Simulation summary

formula  space group  functional  remark  formation energy [eV atom⁻¹]  lab value
LiNO2  Imm2, No. 44  PBEsol+D3(BJ)  doubtful: it includes the strain energy of another functional's geometry  -1.01  LiNO2 (phase not stated): formation enthalpy = -372.4 kJ/mol (298 K)
AlZr2Ti  R-3m, No. 166  revPBE  doubtful: it includes the strain energy of another functional's geometry  -0.17  -